First-principles data

GeSi5N8 (F-43m, #216), at 2 GPa by DD-r2SCANH -> calculated direct band gap 5.538 eV
Y2PtIn intermetallic (P4/mmm, #123) by PET-OMAD-S (machine-learned potential) -> polycrystalline shear modulus in the Voigt-Reuss-Hill approximation 25.08 GPa, VRH-averaged elastic modulus E 67.68 GPa, C11 111.8 GPa, C12 56.77 GPa, C13 68.89 GPa, C33 75.43 GPa
sodium copper titanium telluride Na2Cu2TiTe4 (C2/m, #12) by HSE -> calculated bandgap 0.0 eV
magnesium zinc oxide MgZn2O3 (I4/mmm, #139), +2.25% biaxial strain parallel to (001) by r²SCAN -> cell volume per atom 10 Å³ per atom